compound  symmetry  case  functional  result
hafnium titanate (HfTiO4)  Pmn2_1  +1.12% shear, axes [001] and [010]  PET-MAD-S 1.6+D3(BJ) (machine-learned potential)  strain energy 0.063 meV atom⁻¹; shear component of the stress tensor 0.120 GPa
rock-salt zinc oxide  -  -1% equibiaxial strain in (001)  GGA-PBEsol  strain energy 1.580 meV atom⁻¹; avg. in-plane stress (+ = tension) -2.494 GPa
BaMg14Ga  Amm2  -0.5% biaxial strain in the (010) plane  PET-OMat-S (machine-learned potential)  strain energy 0.225 meV atom⁻¹; avg. in-plane stress (+ = tension) -0.289 GPa
B1 potassium fluoride  -  +2.4% biaxial strain parallel to (001), zero out-of-plane strain  MACE-MPA-0 (machine-learned potential)  strain energy 5.036 meV atom⁻¹; avg. in-plane stress (+ = tension) 1.575 GPa
Bi2 Ge2 Te5  R3m  +0.75% equibiaxial strain in (0001)  LDA  strain energy 0.871 meV atom⁻¹; avg. in-plane stress (+ = tension) 0.610 GPa
Ba2 O9 Sr1 Ti3  Pm  +1.2% equibiaxial strain in (001)  GGA-PBEsol  strain energy 1.999 meV atom⁻¹; avg. in-plane stress (+ = tension) 2.435 GPa
hcp palladium  -  +6.75% shear, axes [1-100] and [0001]  GFN1-xTB (tight binding)  strain energy 4.385 meV atom⁻¹; shear component of the stress tensor 1.304 GPa
NiAs-type NiBi  P63/mmc  +0.8% biaxial strain in the (11-20) plane  MACE-MPA-0 (machine-learned potential)  strain energy 1.059 meV atom⁻¹; avg. in-plane stress (+ = tension) 1.052 GPa